Simulation summary

crystal & case & method & remark & removal energy (at the easiest site found, with any ligands taken from the surface) [eV] \\
\hline
initially bare Si0.5Ge0.5(100), with buckled dimers (p(2×2)), after adsorbing 8.2 F per nm² & removal of one surface atom as SiF3(g), lateral cell area of 1.23 nm² & RPBE//r²SCAN+rVV10 & not checked against measurements; a rebuilt layer, which a real surface needn't reach; an upper bound; one random arrangement of the alloy & 2.39 \\